1. C2HCl5 in Pnma: r2SCAN+D3(BJ) calculated E_gap 4.85 eV
2. Ag₃Pt in P6₃/mmc, no. 194, starting from the Cmcm structure: HSE06 bulk modulus B_0 103 GPa
3. Zn6MnO8 in Fm-3m: PBEsol+DMFT calculated E_gap 2.43 eV
4. Pd₃Si in Pm3̄m, no. 221: RPA@PBEsol (remark: doubtful: it includes the strain energy of another functional's geometry) E_form -0.43 eV/atom; vs experiment: Pd3Si (Pnma): formation enthalpy -253 kJ/mol (298 K)
5. Pd₆MnNb in P4/mmm, no. 123: r²SCAN (remark: without LO-TO splitting) highest Γ-point phonon frequency 210 cm⁻¹
6. MnScCsI₆ in P312, no. 149, +3% (0001) biaxial strain: PBEsol cell parameter a 7.537 angstrom, c 8.381 angstrom, crystallographic density D_x 4.004 g cm⁻³, mean nearest-neighbour (NN) spacing 2.979 angstrom, d_min(Mn–first shell) 2.873 angstrom, longest Mn–X distance (X = first-shell neighbor) 2.873 angstrom
7. SnMn₂ZnO₆ in R3, no. 146, AFM, alternating (0001) planes: PBEsol+U net magnetization 0.20 μ_B/atom
8. SnPdCuAu in Ama2, no. 40: PET-OMat-S (machine-learned potential) E_form -0.21 eV/atom
9. BiGd₂O₂ in I4/mmm, no. 139: HSE12s cell volume per atom 20.9 A^3/atom
10. HfLaNO₂ in Pmma, no. 51: r²SCAN electron effective mass 0.56 m₀
11. GaIn₃Mg₄ in P4/mmm, no. 123: AM05 cell volume per atom 21.8 A^3/atom
12. Nb₄SiC₅ in R3m, no. 160: r2SCAN+rVV10 cell volume per atom 12.6 A^3/atom
13. InGa3Al3As7 in R3m, -0.75% biaxial strain in the (0001) plane: HSE06 calculated direct band gap 1.230 eV, directionally averaged hole effective mass (harmonic mean) 0.254 m₀, strain energy 1.348 meV atom⁻¹, mean biaxial stress (tension positive) -1.231 GPa
14. ZrNi2In5 in I4/mmm, +0.5% biaxial strain in the (001) plane: AM05 density of states N(E) averaged over approximately E_F ± 0.2 eV 0.377 states/eV per atom, strain energy 0.599 meV atom⁻¹, mean biaxial stress (tension positive) 0.869 GPa
15. Hf2MnPt9 in P4/mmm, spins alternating (001) planes: HSE06 (remark: doubtful: it includes the strain energy of another functional's geometry) total energy relative to the ferromagnetically initialized calculation -36.24 meV per Mn atom
16. beta-zinc pyrovanadate in C2/m, no. 12, -1.5% (001) biaxial strain: PBEsol+DMFT highest long-lived on-site d-electron moment in the paramagnetic (PM) phase 0.042 Bohr magnetons, largest instantaneous d-shell moment m_inst 1.467 Bohr magnetons
17. GaSr₃ in P4/mmm, no. 123: HSE06 stiffness matrix element C33 25.27 GPa, stiffness matrix element C44 14.66 GPa, isotropic Poisson ratio (VRH) 0.227, longitudinal wave velocity of the polycrystalline aggregate 3.180 km s⁻¹, transverse acoustic velocity v_T in polycrystalline form 1.890 km s⁻¹, θ_D from elastic constants 178.7 K
18. C₄H₅N₃O₂ in P1, no. 1: DD-r2SCANH calculated E_gap 5.05 eV
19. PbN₃I in P2₁/m, no. 11: LAK median energy of optical excitations 5.031 eV
20. half-Heusler PtTiGe in F4̄3m, no. 216, sheared by +2.4% between the [001] and [110] axes: SCAN+rVV10 directionally averaged hole effective mass (harmonic mean) 0.606 m₀, strain energy 2.492 meV atom⁻¹, σ_shear 2.021 GPa
21. GaAlZnPtSc₄ in R3m, no. 160: MACE-MPA-0 (machine-learned potential) E_form -0.68 eV/atom
22. Al₅Cu₂Co₂Rh in C2/m, no. 12: MACE-MPA-0 (machine-learned potential) bulk modulus B_0 135 GPa
23. Au₈Pt₃ in C2/m, no. 12: MS-PBEl (remark: doubtful: it includes the strain energy of another functional's geometry) E_form 0.05 eV/atom
24. SiGe₇ in P4̄m2, no. 115, at 3 GPa: Tersoff (force field) cell volume per atom 21.5 A^3/atom